Calculations on the gas-phase reaction Si(OEt)4 + NH3 → Si(NH2)(OEt)3 + EtOH with r²SCAN-D4//PBE0-D3(BJ) (remark: not checked against measurements; the barrier from the reactants' complex may be much higher) yield an enthalpy of activation at 298 K (one step, relative to separated reactants) of 107.1 kJ mol⁻¹.
With ωB97M(2)//PBE0-D3(BJ), we obtain for the gas-phase reaction Ti(OtBu)4 + H2S → Ti(OtBu)3(SH) + tBuOH (remark: not checked against measurements; the saddle lies below the separated products; the barrier from the reactants' complex may be much higher) an enthalpy of activation at 298 K (one step, relative to separated reactants) of 32.6 kJ mol⁻¹.
With ωB97M-V//PBE0-D3(BJ), we obtain for the gas-phase reaction Ru(acac)3 + H2O → Ru(OH)(acac)2 + Hacac (acac: acetylacetonato) (remark: not checked against measurements; the saddle lies below the separated products; the barrier from the reactants' complex may be much higher) an enthalpy of activation at 298 K (one step, relative to separated reactants) of 87.3 kJ mol⁻¹, a ΔG‡ (298 K, 1 bar), one step, relative to separated reactants of 131 kJ mol⁻¹, a ΔG‡ (500 K, 1 bar), one step, relative to separated reactants of 162 kJ mol⁻¹ and a ΔG‡ (700 K, 1 bar), one step, relative to separated reactants of 192 kJ mol⁻¹.
Calculations on the gas-phase reaction Al(tBu)3 + H2O → Al(tBu)2(OH) + isobutane with PBE0-D3(BJ) (remark: not checked against measurements; the reactants first form a complex; the barrier from the reactants' complex may be much higher) yield an enthalpy of activation at 298 K (one step, relative to separated reactants) of -26.1 kJ mol⁻¹ and an entropy of activation at 298 K and 1 bar (elementary step, from separated reactants) of -161 J/(mol K).
Calculations on the gas-phase ligand exchange SiH2Cl2 + AlH3 → SiH3Cl + AlH2Cl with PBE0-D3(BJ)//ωB97X-D3(BJ) (remark: not checked against measurements) yield an activation enthalpy ΔH‡ at 298 K for the singlet pathway from isolated reactants of -12.7 kJ mol⁻¹.
Calculations on the gas-phase reaction Mg(OtBu)2 + H2O → Mg(OH)(OtBu) + tBuOH with r²SCAN-D4//PBE0-D3(BJ) (remark: not checked against measurements; the saddle lies below the separated products; the reactants first form a complex; the barrier from the reactants' complex may be much higher) yield an enthalpy of activation at 298 K (one step, relative to separated reactants) of -94.1 kJ mol⁻¹.
Calculations on the gas-phase reaction TeHCl → Te + HCl with CCSD(T)//PBE0-D3(BJ) (remark: not checked against measurements; the products need a change of spin) yield a single-step enthalpy barrier at 298 K of 159.6 kJ mol⁻¹.
Calculations on the oxidative addition reaction RhCl(PF₃)₂ + SiH₂Cl₂ → Rh(SiH₂Cl)Cl₂(PF₃)₂ in the gas phase with ωB97M-V//ωB97X-D3(BJ) (remark: this method missed its lab check on activation energies) yield an activation enthalpy ΔH‡ at 298 K for the singlet pathway from isolated reactants of -37.3 kJ mol⁻¹.
Calculations on the reaction TiI₄(g) + SiHCl₃(g) → Ti(SiCl₃)I₃(g) + HI(g) with PBE0-D3(BJ)//ωB97X-D3(BJ) (remark: not checked against measurements) yield an activation enthalpy ΔH‡ at 298 K for the singlet pathway from isolated reactants of 171.0 kJ mol⁻¹.
Calculations on the gas-phase reaction Si(CH3)3(OCH3) + Si(O)(OSiH3)3 → Si(CH2)(CH3)2(OCH3) + Si(OH)(OSiH3)3 (second reactant: a molecular model of a non-bridging oxygen, which is an Si-O radical; surface modeled: silica) with PBE0-D3(BJ)//ωB97X-D3(BJ) (remark: not checked against measurements) yield a ΔH‡(298 K) relative to separated reactants on the doublet surface of -34.8 kJ mol⁻¹.
Calculations on the gas-phase reaction Hf(CH3O)(MeCp)2(CH3) + SiH3OH → Hf(OSiH3)(MeCp)2(CH3) + CH3OH (second reactant: a molecular model of a lone silanol, in its smallest model; surface modeled: silica) with PBE0-D3(BJ)//ωB97X-D3(BJ) (remark: not checked against measurements) yield an activation enthalpy ΔH‡ at 298 K for the singlet pathway from isolated reactants of -10.2 kJ mol⁻¹.
Calculations on the gas-phase reaction Ni(EtCp)2 + NH3 → Ni(EtCp)(NH2) + EtCpH with ωB97M(2)//PBE0-D3(BJ) (remark: not checked against measurements; the barrier from the reactants' complex may be much higher) yield an enthalpy of activation at 298 K (one step, relative to separated reactants) of 159.1 kJ mol⁻¹.
With PW6B95-D3(BJ)//ωB97X-D3(BJ), we obtain for the gas-phase silylation GeCl4 + SiH4 → GeCl3SiH3 + HCl (remark: not checked against measurements) an activation enthalpy ΔH‡ at 298 K for the singlet pathway from isolated reactants of 227.9 kJ mol⁻¹.
With ωB97M(2)//PBE0-D3(BJ), we obtain for the gas-phase reaction CH2CHOH → C2H2 + H2O (remark: the same calculation in ωB97M-V missed its lab check on main-group barriers) a single-step activation enthalpy at 298 K of 328.3 kJ mol⁻¹.
With PW6B95-D3(BJ)//ωB97X-D3(BJ), we obtain for the addition channel of the gas-phase WO<sub>2</sub>Cl<sub>2</sub> + HCl reaction leading to WO(OH)Cl<sub>3</sub> (remark: not checked against measurements; part of the path wasn't followed, so the barrier may be higher) an activation enthalpy ΔH‡ at 298 K for the singlet pathway from isolated reactants of 35.6 kJ mol⁻¹.
Calculations on the gas-phase reaction SiHMe(OEt)2 + H2O → SiHMe(OH)(OEt) + EtOH with ωB97M-V//PBE0-D3(BJ) (remark: not checked against measurements; the barrier from the reactants' complex may be much higher) yield an enthalpy of activation at 298 K (one step, relative to separated reactants) of 88.8 kJ mol⁻¹, a ΔG‡ (298 K, 1 bar), one step, relative to separated reactants of 139 kJ mol⁻¹, a ΔG‡ (500 K, 1 bar), one step, relative to separated reactants of 173 kJ mol⁻¹ and a ΔG‡ (700 K, 1 bar), one step, relative to separated reactants of 207 kJ mol⁻¹.
Calculations on the gas-phase reaction WO2HI → WO2 + HI with CCSD(T)//PBE0-D3(BJ) (remark: not checked against measurements; the saddle lies below the separated products) yield a single-step enthalpy barrier at 298 K of 320.8 kJ mol⁻¹.
With CCSD(T)//ωB97X-D3(BJ), we obtain for the metathesis reaction AlH(CH<sub>3</sub>)<sub>2</sub> + BCl<sub>3</sub> → AlH(CH<sub>3</sub>)Cl + BCl<sub>2</sub>CH<sub>3</sub> in the gas phase (remark: not checked against measurements) an activation enthalpy ΔH‡ at 298 K for the singlet pathway from isolated reactants of 7.1 kJ mol⁻¹.
With r²SCAN-D4//ωB97X-D3(BJ), we obtain for the metathesis reaction TiF<sub>4</sub> + Zn(C<sub>2</sub>H<sub>5</sub>)<sub>2</sub> → Ti(C<sub>2</sub>H<sub>5</sub>)F<sub>3</sub> + Zn(C<sub>2</sub>H<sub>5</sub>)F in the gas phase (remark: not checked against measurements; the saddle lies below the separated products) an activation enthalpy ΔH‡ at 298 K for the singlet pathway from isolated reactants of 7.8 kJ mol⁻¹.
With PW6B95-D3(BJ)//ωB97X-D3(BJ), we obtain for the gas-phase ligand exchange Cu(dmap)2 + Si2H6 → CuH(dmap) + CH3N(CH3)CH2CH(CH3)OSiH2SiH3 (dmap: 1-dimethylamino-2-propoxide) (remark: not checked against measurements; the saddle lies below the separated products) a ΔH‡(298 K) relative to separated reactants on the doublet surface of 10.6 kJ mol⁻¹.
Calculations on the gas-phase oxidative addition RhH(CO)3 + NH3 → RhH2(NH2)(CO)3 with r²SCAN-D4//ωB97X-D3(BJ) (remark: the same calculation in ωB97M-V missed its lab check on activation energies) yield an activation enthalpy ΔH‡ at 298 K for the singlet pathway from isolated reactants of 130.1 kJ mol⁻¹.
Calculations on the gas-phase reaction CH3CHCCCH2 → CH3CCCCH + H2 with ωB97M-V//PBE0-D3(BJ) (remark: this method missed its lab check on main-group barriers) yield a single-step activation enthalpy at 298 K of 344.6 kJ mol⁻¹.
With PBE0-D3(BJ), we obtain for the gas-phase reaction WCl6 + NH3 → WCl5(NH2) + HCl (remark: not checked against measurements; the barrier from the reactants' complex may be much higher) an enthalpy of activation at 298 K (one step, relative to separated reactants) of 68.2 kJ mol⁻¹ and an entropy of activation at 298 K and 1 bar (elementary step, from separated reactants) of -137 J/(mol K).
With PBE0-D3(BJ)//ωB97X-D3(BJ), we obtain for the gas-phase abstraction Pt(CH3)2(cod) + H → Pt(cyclo[CH2CH2CHCHCH2CHCHCH])(CH3)2 + H2 (cod: 1,5-cyclooctadiene) (remark: the same calculation in ωB97M-V missed its lab check on activation energies) a ΔH‡(298 K) relative to separated reactants on the doublet surface of 3.2 kJ mol⁻¹.